First-principles data

- PbGe₈Si₇S₃₂ in P4̄, tetragonal: r2SCANh ΔH_f -0.54 eV atom⁻¹
- TlScInO₂ in R3̄m, rhombohedral: DFT-r2SCAN ΔH_f -2.13 eV atom⁻¹